Computed values

Q: What does DFT-r2SCAN give for hexagonal SrCo3B2 (No. 191)?
A: The average QTAIM atomic volume of Sr is 14.4 Å3, the average QTAIM atomic volume of Co is 11.7 Å3 and the average QTAIM atomic volume of B is 8.7 Å3.

Task: estimate the DFT-r2SCAN result for Y3Au4Al7 (C2/m).
Answer: average QTAIM atomic volume of Y 15.6 Å3, average QTAIM atomic volume of Au 33.9 Å3 and average QTAIM atomic volume of Al 12.0 Å3

Task: estimate the DFT-r2SCAN result for NbMnRuAl (F-43m).
Answer: density of states at the Fermi level 0.48 per eV per atom

Task: estimate the DFT-r2SCAN result for MoNi3P2 (Pmc21).
Answer: partial DOS of Mo 4d states at E_F per eV and Mo atom 0.97, partial DOS of Ni 3d states at E_F per eV and Ni atom 0.33 and partial DOS of P 3p states at E_F per eV and P atom 0.13

Task: estimate the r2SCAN+rVV10 result for Cs2US3 (C2/m).
Answer: theoretical band gap E_g 0.69 eV

Q: What does DFT-r2SCAN give for hexagonal Sc3PtIn3Ge2 (No. 189)?
A: The plasma energy is 3.09 eV, the r.m.s. Fermi speed is 3.45 ×10⁵ m/s, the ρ_0λ product is 19.8 ×10⁻¹⁶ Ω m², the lowest free-carrier plasma energy is 2.66 eV, the largest intraband plasma frequency is 3.28 eV and the best-axis ρλ is 18.0 ×10⁻¹⁶ Ω m².

Task: estimate the DFT-r2SCAN result for orthorhombic RaMgF4 (No. 36).
Answer: electron band mass 0.44 m0

Q: What does DFT-r2SCAN give for orthorhombic Ca3RhAg (No. 69)?
A: The density of states at the Fermi level is 0.48 per eV per atom.

Task: estimate the r2SCAN+U+rVV10 result for monoclinic MnAl2Br2Cl6 (No. 12).
Answer: elastic modulus c44 2.2 GPa, elastic modulus c55 5.2 GPa, elastic modulus c66 5.5 GPa, elastic modulus c15 -2.6 GPa, elastic modulus c25 0.0 GPa and elastic modulus c35 -0.1 GPa

Q: What does r2SCAN+rVV10 give for monoclinic C2H2N4O12 (No. 14)?
A: The formation enthalpy is -0.33 eV per atom.

Task: estimate the DFT-HSE06 result for triclinic BaZnSn2F8 (No. 2).
Answer: theoretical band gap E_g 4.62 eV

Task: estimate the DFT-r2SCAN result for tetragonal V7Si (No. 139).
Answer: CIE 1976 lightness 75, a* coordinate in CIELAB color space 0.00, color parameter b* -3 and C* 3

Q: What does DFT-r2SCAN give for rhombohedral BaIrCuGa (No. 160)?
A: The spectral extent of optical hyperbolicity is 0.00 eV and the average imaginary part of the interband relative permittivity (800–2500 nm) is 25.

Q: What does r2SCAN+rVV10 give for Ag2ZrCl6 (R-3)?
A: The volume per atom is 24.1 Å³ per atom.

Q: What does DFT-r2SCAN give for hexagonal Hf3NiBe2Al3 (No. 189)?
A: The average Hf Bader charge is 1.26 e, the average Ni Bader charge is -3.10 e, the average Be Bader charge is -0.15 e and the average Al Bader charge is -0.13 e.

Task: estimate the DFT-HSE06 result for orthorhombic NaZnFe2(PO4)3 (No. 19).
Answer: largest unsigned sphere-projected magnetic moment among iron sites 4.01 μB and largest unsigned sphere-projected magnetic moment among oxygen sites 0.12 μB

Task: estimate the r2SCAN+rVV10 result for triclinic C26H22CuN8O12 (No. 2).
Answer: theoretical band gap E_g 2.03 eV

Task: estimate the DFT-r2SCAN result for orthorhombic TiPd4Au (No. 67).
Answer: real part of the dielectric constant at a wavelength of 633 nm 4.3 and imaginary part of the dielectric function at 633 nm 37

Q: What does DFT-r2SCAN give for orthorhombic Rh8SnSb2 (No. 71)?
A: The occupation n_4d per Rh atom is 8.4, the occupied Rh 4d band centre relative to E_F is -2.56 eV, the occupation n_5s per Sn atom is 1.3, the occupied Sn 5s band centre relative to E_F is -8.58 eV, the occupation n_5p per Sn atom is 2.6 and the occupied Sn 5p band centre relative to E_F is -4.30 eV.

Task: estimate the DFT-r2SCAN result for orthorhombic NaLiS (No. 62).
Answer: formation enthalpy -1.40 eV per atom

Task: estimate the DFT-r2SCAN result for hexagonal Cs4RbKAs2 (No. 187).
Answer: r2SCAN E_g w/o SOC 0.32 eV

Q: What does DFT-r2SCAN give for Y3TaN4 (Cmmm)?
A: The visible transmittance T_vis at a film thickness of 10 nm is 85 %, the spectral extent of optical hyperbolicity is 0.00 eV and the average imaginary part of the interband relative permittivity (800–2500 nm) is 10.

Task: estimate the DFT-r2SCAN result for tetragonal LaCoC2 (No. 76).
Answer: real part of the dielectric constant at a wavelength of 633 nm 7.9 and imaginary part of the dielectric function at 633 nm 21

Task: estimate the DFT-HSE06 result for rhombohedral Dy6IO12 (No. 148) (remark: 4f moments left out).
Answer: largest unsigned sphere-projected magnetic moment among oxygen sites 0.13 μB and largest unsigned sphere-projected magnetic moment among iodine sites 0.11 μB

Q: What does DFT-r2SCAN give for trigonal LaMgAuP2 (No. 156)?
A: The electron band mass is 0.50 m0.

Q: What does r2SCAN+U give for NdCrO3 (Pnma)?
A: The elastic shear modulus is 99.6 GPa, the Young's modulus E is 255 GPa, the Poisson ratio is 0.28, the mass density is 7.02 g cm⁻³, the bulk modulus B is 192 GPa and the elastic anisotropy (universal index) is 0.24.
As measured, it has a density of 7.088 g/cm³ (perovskite, from unit-cell volume).

Task: estimate the DFT-r2SCAN result for tetragonal La2IrPt3Ge4 (No. 115).
Answer: theoretical band gap E_g 0.00 eV

Task: estimate the DFT-r2SCAN result for orthorhombic SrMg5Si3 (No. 63).
Answer: volume per atom 22.6 Å³ per atom

Q: What does r2SCAN+U give for orthorhombic calcium ferrate(IV) (No. 74)?
A: The interband part of Im ε(ω) at a photon energy of 3 eV is 8.4 and the interband part of Im ε(ω) at a photon energy of 5 eV is 1.2.

Q: What does DFT-HSE06 give for KTlRuF6 (I-4m2)?
A: The theoretical E_g^dir is 2.57 eV.

Q: What does DFT-r2SCAN give for MgZn3Sb3 (R-3)?
A: The volume per atom is 24.4 Å³ per atom.

Task: estimate the DFT-r2SCAN result for Ta3Ge (I-4).
Answer: volume per atom 17.3 Å³ per atom